Q: What does r²SCAN give for the N-O interstitial pair in Co in #225 (pair at 4.30 Å in a cell of 108 lattice sites, no bridging host atoms, 6 Co in the first shell of N, 6 in that of O)?
A: The relaxation volume change ΔV_rel on pairing is -0.1 Å^3, the greatest distance moved by a host atom is 0.18 Å, the partial charge on nitrogen from Bader analysis is -1.21 e, the shortest N-Co interatomic distance is 1.86 Å, the partial charge on oxygen from Bader analysis is -1.16 e and the shortest O-Co interatomic distance is 1.92 Å.

Q: What does RPBE give for In diffusion along the coincident-site Cu(111)/TaN(0001) heterointerface (N-terminated, WC-type TaN) (coincidence-site match of 4:3 surface cells, θ = 30°, TaN strain -0.6%, -0.6%) (remark: the same calculation in r2SCAN missed its lab check; an idealized interface)?
A: The relative stability of substitutional In (energy above the lowest-energy In state there) is 0.04 eV and the substitutional indium–copper vacancy pair energy relative to the most stable indium state there is 0.00 eV.

Task: estimate the HSE result for H_O in a stack of (010)-oriented m-HfO2 between (001)-oriented TiN electrodes with an O excess of 7.5 nm⁻² (monoclinic HfO2 region, 10.0 Å away from the last atomic plane of the electrode at interface 1, bonded to 3×Hf, 9.4×10¹³ cm⁻²) (remark: one site in one model; not checked against measurements).
Answer: E_form (E_F = electrode Fermi level, μ referenced to molecular H2 and O2) 4.57 eV

Task: estimate the LAK on r2SCAN geometries result for an O atom (bonded to 3 In; 2.59 Å from the defect) at an O vacancy holding one H (charge -1; as H on metal; the missing O was bonded to 2 Ga; nearest metals Ga at 1.4 Å, Ga at 1.7 Å, Ga at 2.6 Å, In at 2.9 Å and In at 3.5 Å) in amorphous In-Ga oxide (In:Ga = 1:2) (remark: such values missed their lab check; a learned potential made the glass; metals trap two of the electrons, and in HSE06 such forms are almost never as stable as charge +1).
Answer: NQCC C_Q for ¹⁷O 5.39 MHz

Q: What does harmonic transition-state theory on optB88-vdW//rev-vdW-DF2 give for the reaction Ir(MeCp)(cod)* + O* → Ir(MeCp)* + cyclo[CH(O)CH2CH2CHCHCH2CH2CH]* on Ir(211) (cod: 1,5-cyclooctadiene) (remark: the same calculation in rev-vdW-DF2 missed its lab check on barriers; an adsorbate's ring lies on the surface, and has nearly left its metal; a much lower path may exist)?
A: The 200 °C forward rate constant per site at unit coverages, log10(k/s⁻¹) is -16.4, the 300 °C forward rate constant per site at unit coverages, log10(k/s⁻¹) is -11.0 and the 400 °C forward rate constant per site at unit coverages, log10(k/s⁻¹) is -7.2.

Task: estimate the r2SCAN on HSE06 geometries result for Mn on Ga's site next to a vacancy of Ga in wurtzite GaN in P63mc (charge +2, spin 5/2, about Cs symmetry, nucleus: Mn with 4 N at 1.68 to 1.87 Å, part of the defect and with the most spin) (remark: transition-metal guests' couplings missed their lab check; a state with opposed spins is lower; the ground state is unsure; the orbital term is left out, and may be large).
Answer: ⁵⁵Mn isotropic hyperfine coupling constant -25.0 MHz and dipolar part T of the ⁵⁵Mn hyperfine interaction (A∥ = a_iso + 2T) -12.8 MHz

Task: estimate the HSE result for the yttrium-vacancy pair (Y_Hf–V_O) in HfO4Si in #141 (charge 0, spin 1/2, about Cs symmetry, nucleus: Y with 7 O at 2.17 to 2.36 Å, part of the defect, 3.66 Å from the atom with the most spin) (remark: this charge is never the stable one; the isotropic part lacks core polarization).
Answer: yttrium-89 principal hyperfine coupling closest to zero -8.19 MHz, intermediate-magnitude principal component of A(⁸⁹Y) -8.47 MHz and largest-magnitude principal value of the ⁸⁹Y hyperfine tensor -15.6 MHz

Task: estimate the rev-vdW-DF2 result for the surface reaction IrF6(ads) → IrF5(ads) + F(ads) on Al/Ir-terminated IrAl(110) initially covered with 7.8 H adatoms per nm² (A = 1.02 nm²) (remark: this method missed its lab check on clean surfaces' barriers; the layer rearranges into a higher form than its reference, and a lower one may exist; the clean surface's value is doubtful).
Answer: ΔE_TS relative to the clean surface (gas-phase reference for both) -0.10 eV

Q: What does HSE06 on r2SCAN geometries give for a Zn atom (bonded to 4 O; to 5 O without the defect; 2.74 Å from the defect) at interstitial H (charge -1; as a hydroxyl; nearest metals Ga at 2.3 Å, Zn at 2.4 Å, Zn at 2.7 Å, In at 2.8 Å and Ga at 2.8 Å) in amorphous In-Ga-Zn-O (In:Ga:Zn = 1:3:2) (remark: such values missed their lab check; a learned potential made the glass; metals trap two of the electrons, and in HSE06 such forms are almost never as stable as charge +1; includes a lasting rearrangement of the glass)?
A: The electric quadrupole interaction constant C_Q(⁶⁷Zn) is 19.8 MHz.

Task: estimate the r²SCAN result for an ordinary O atom close to the interface between HfO2 and the underlying Si(001) (0.0 Å into the Si from interface 1, the upper (001) face of Si against HfO2, total charge +1, reaction: H in a bond of the channel → H on the interface's O) (remark: one path at one site in one model; an end point may not be fully relaxed; the products have a lower arrangement; only H's modes are counted; not checked against measurements).
Answer: zero-point energy contribution to the forward reaction barrier for hydrogen (¹H) -0.103 eV, ZPE correction to E_a,fwd with D in place of H -0.073 eV, zero-point vibrational energy correction to the reverse activation barrier, ordinary hydrogen (¹H) -0.186 eV, ΔZPE of the reverse barrier with deuterium -0.131 eV, ΔE_ZPE (reaction, H) 0.083 eV and zero-point energy contribution to ΔE of reaction, with deuterium 0.059 eV

Task: estimate the HISS result for a regular As-As bond with added H near the interface of Al2O3 on As-terminated In0.5Ga0.5As(001) (depth 1.2 Å in In0.5Ga0.5As from interface 2, between its lower As-terminated (001) face and Al2O3) (remark: one site in one model; includes a wider rearrangement of the stack; the passivant doesn't stay bonded at the defect; not checked against measurements).
Answer: E_bind of H (isolated-atom reference, positive = stable against loss of the atom), same charge +1 with and without the atom 3.26 eV

Task: estimate the PBEsol on HSE06 geometries result for Be on Ga's site next to Ge on Ga's site in β-Ga2O3 in C2/m (charge +1, spin 1/2, on the Ga site with 4 O at a mean 1.84 Å and the Ga site with 4 O at a mean 1.84 Å, about C1 symmetry, nucleus: Ga with 6 O at 1.94 to 2.09 Å, 4.17 Å from the atom with the most spin) (remark: the isotropic part lacks core polarization).
Answer: A_iso(⁶⁹Ga) -10.6 MHz and ⁶⁹Ga anisotropic hyperfine parameter b (A∥ = a + 2b) 0.23 MHz

Task: estimate the r2SCAN+rVV10 result for a free-standing (010) slab of nonpolar orthorhombic (Pbcn) Hf0.5Zr0.5O2 with 6 cation layers (indices based on a 4.9 × 5.7 × 5.2 Å unit cell, layered Hf/Zr ordering, 1 adsorbed H2O per face, 26 Å² surface cell) (remark: not checked against measurements; it may have no barrier to the lower form; sensitive to the arrangement of H; only metastable).
Answer: interlayer relaxation between cation layers 1 and 2 relative to the bulk (numbered from the surface with the higher vacuum level) -0.9 %, interlayer relaxation between cation layers 2 and 3 relative to the bulk (numbered from the surface with the higher vacuum level) -0.2 %, interlayer relaxation between cation layers 3 and 4 relative to the bulk (numbered from the surface with the higher vacuum level) -0.2 %, interlayer relaxation between cation layers 4 and 5 relative to the bulk (numbered from the surface with the higher vacuum level) -0.3 % and interlayer relaxation between cation layers 5 and 6 relative to the bulk (numbered from the surface with the higher vacuum level) -1.3 %

Q: What does PBEsol on rescaled r2SCAN geometries give for Ta2N in P-3m1 (remark: not checked against measurements)?
A: The area-normalised bulk conductance in the ballistic limit ([11-2-3] direction, 300 K) is 0.853 ×10¹⁵ S/m².

Task: estimate the RPBE//rev-vdW-DF2 result for CH3CH2C* → CH3CHC* + H* on Al/Cu-terminated θ-CuAl2(101) (remark: not checked against measurements).
Answer: ΔE of reaction with adsorbates at infinite separation 0.09 eV

Task: estimate the rev-vdW-DF2 result for the band of the Hf-O stretch of OH bonded to two Hf (mixed with the skeletal bend at Hf bonded to three Cl and two O; one mode per cell) at the reacting site after the step Hf-O-H* + HfCl4 → Hf-O-HfCl3* + HCl (earlier: HfCl4 binds at O-H and loses Cl as HCl, then H2O replaces the grafted group's Cl with OH, releasing HCl (three times)) on α-cristobalite SiO2(101) surface with 4.9 single silanol groups per nm² (simulation cell of 1.6 nm²) (remark: the product may have lower forms).
Answer: mean bond distance of the stretching bonds 2.098 Å

Q: What does r2SCAN-D4//ωB97X-D3(BJ) give for the gas-phase dissociative ionization e⁻ + BMe2(CH2SiMe3) → BMe2⁺ + CH2SiMe3 + 2 e⁻ (remark: not checked against measurements)?
A: The E_th (thermochemical, 0 K) is 10.27 eV.

Q: What does DD-PBE0 on HSE06 geometries give for hafnium-site tungsten in hafnium oxide HfO2 in #29 (charge -2, spin 1, about C1 symmetry, nucleus: Hf with 8 O at 2.03 to 2.76 Å, 3.7 Å from the atom with the most spin) (remark: this charge is never the stable one; the electron may be partly the host's own)?
A: The local spin population from Voronoi analysis is 0.008 electrons.

Q: What does GGA-PBEsol give for the band of the antisymmetric Ti-Cl stretch of Cl bonded to Ru and Ti (one mode per cell) at the reacting site before the step TiCl2* → TiCl* + Cl* (earlier: TiCl4 dissociates at its bond to Cl, then the fragment gives Cl to the face) on bare ruthenium (0001) substrate (simulation cell of 1.0 nm²) (remark: not checked against measurements)?
A: The absolute IR intensity A per cell (E-field perpendicular to the surface) is 0.0 km/mol.

Task: estimate the BEEF-vdW on rescaled rev-vdW-DF2 geometries result for inward diffusion of F at the Si/Ti-terminated TiSi(210) surface (axes b < c < a, the most weakly bound atom of an adsorbed layer of 10.3 F atoms/nm² (10 per cell), with the others left on the surface, from its most stable site on the surface to that up to 2.15 Å deep) (remark: not checked against measurements; metastable, as a structure with a displaced host atom lies lower).
Answer: effective barrier for the overall process, ZPE not included 2.46 eV

Q: What does r2SCAN ΔSCF give for an O atom (neighbours Ga at 1.96 Å (which has 5 O), In at 2.08 Å (6 O), In at 2.08 Å (5 O); 2.61 Å from the defect) at an O vacancy holding one H (charge +1; as H on metal; the missing O was bonded to 4 In; nearest metals In at 2.2 Å, In at 2.2 Å, In at 2.4 Å, In at 2.6 Å and In at 3.6 Å) in amorphous In-Ga mixed oxide with a molar In-to-Ga ratio of 2:1 (remark: not checked against measurements; a learned potential made the glass; without the cell's charged background, about 0.2 eV higher per unit of positive charge)?
A: The ΔBE(O 1s) relative to the O mean in the defect-free film is -0.42 eV.

Q: What does rev-vdW-DF2 give for a single H_Al defect 5.8 Å beneath the Al-terminated RuAl(100) surface (H off-centre in the vacancy, vacancy formation energy included)?
A: The H z-coordinate relative to the top atoms of the clean slab (positive towards vacuum) is -5.81 Å, the displacement Δr of H from its nominal lattice site is 1.12 Å, the closest hydrogen–ruthenium contact distance is 1.79 Å, the closest hydrogen–aluminum contact distance is 2.15 Å, the QTAIM charge of H is -0.17 e and the maximum atomic displacement d_max in the host is 0.11 Å.

Q: What does r2SCAN+rVV10 give for the reaction O-H* + WF6 → O-WF5* + HF (first ligand exchange) on OH- and H-covered GaAs(110), each outermost Ga bearing one OH and each outermost As one H (surface supercell of 1.35 nm²)?
A: The ΔZPE‡ (transition state minus adsorbed state) is -0.11 eV, the zero-point correction to E_TS, with the separated reactants as the zero of energy is -0.03 eV, the zero-point energy correction to the adsorption energy before reaction is 0.08 eV and the zero-point energy correction to the reaction energy from the separated reactants to the separated products is -0.05 eV.

Q: What does GGA-PBEsol give for the band of the Si-Si stretch of SiH3 bonded to Si (mixed with the motion of the slab's own bonds; 2 modes per cell) at the reacting site after the step Si2H6(g) → SiH3* + SiH3* (at the two atoms of one dimer (bare Si and bare Si)) on otherwise H-covered Si0.75Ge0.25(001)-2×1 (2.4 nm² cell) (remark: not checked against measurements; the product may have lower forms)?
A: The absolute IR intensity A per cell (E-field perpendicular to the surface) is 0.0 km/mol.

Q: What does BEEF-vdW on rev-vdW-DF2 geometries give for an ordered monolayer of the thiol C18H38S (R-SH → RS* + H*, R = octadecyl, H* on a surface anion) on bare α-Al2O3(0001) (5.11 molecules per nm², 1 per cell) (remark: this kind of calculation missed its lab check; such changes were mostly too negative)?
A: The work function shift relative to the uncoated surface, from the vacuum potential step in the absence of band bending is 0.79 eV.

Q: What does r2SCAN+rVV10 give for the polar Pca2₁ phase of HfO2 with 6.25 cat.% Al and 6.25 cat.% Ta ((001) epitaxial film, biaxial strain of -2%, alloy modelled by one Hf28Al2Ta2O64 SQS, spatially uniform switching via a tetragonal structure)?
A: The V‡ per cation site is 31.88 Å^3 and the computed bandgap energy (at the transition state) is 4.34 eV.

Task: estimate the r²SCAN result for the sulfur-oxygen pair (S_Ge–O_i) in diamond-cubic Ge in #227 (at the measured lattice, charge +2, Cs symmetry, local vibrational mode: the 3rd highest of 3).
Answer: Δω_harm (³²S → ³⁴S, defect S atom) -5.6 cm⁻¹

Q: What does r2SCAN+rVV10 give for the etch step (*C)2(*CH)CH + HF(g) + HF(g) → (*C)2(*CH)CF + HF(g) + H2(g) (HF replacing H, with a second HF as the proton's relay) on diamond(100)-(2×1), with one H on each dimer atom (1.01 nm² cell) (remark: the saddle may be that of another motion)?
A: The C-F distance at the transition state (a bond that the reaction forms) is 3.26 Å, the F-H distance at the transition state (a bond that the reaction forms) is 1.18 Å, the H-H distance at the transition state (a bond that the reaction forms) is 0.76 Å, the F-H distance at the TS (shorter of the two bonds cleaved) is 1.11 Å, the F-H distance at the TS (longer of the two bonds cleaved) is 1.98 Å and the carbon–hydrogen separation in the transition state for the bond that breaks is 2.70 Å.

Task: estimate the binary-encounter-Bethe (BEB) theory on G0W0 levels//ωB97X-D3(BJ) result for gaseous LaO(OH) (name: hydroxooxolanthanum) (remark: not checked against measurements).
Answer: Maxwellian electron-impact ionization rate coefficient at T_e = 2 eV 7.3e-16 m³/s, Maxwellian electron-impact ionization rate coefficient at T_e = 3 eV 4.4e-15 m³/s, Maxwellian electron-impact ionization rate coefficient at T_e = 5 eV 2.2e-14 m³/s and Maxwellian electron-impact ionization rate coefficient at T_e = 10 eV 8.9e-14 m³/s

Task: estimate the DD-PBE0 on HSE06 geometries result for tin-site zinc in rutile O2Sn in #136 (charge -1, spin 1/2, about Cs symmetry, nucleus: Sn with 6 O at 1.99 to 2.16 Å, 2.16 Å from the atom with the most spin).
Answer: local spin population from Voronoi analysis -0.006 electrons

Task: estimate the r²SCAN result for intermetallic RuTi in #221.
Answer: q_Bader(Ru), site coordinated by 8 Ti + 6 Ru -1.41 e and q_Bader(Ti), site coordinated by 8 Ru + 6 Ti 1.41 e

Q: What does r²SCAN give for In-substituted Pbca HfO2 (antipolar orthorhombic), In/(all cations) = 6.25%, compensating O vacancy site fraction = 1.56% (ε_xx = ε_yy = -2% referred to the polar phase's (111) plane, this phase's own lowest-energy orientation, one SQS realization, Hf30In2O63) (remark: not checked against measurements)?
A: The total energy difference with respect to the Pca2_1 ferroelectric film is -10.5 meV per formula unit.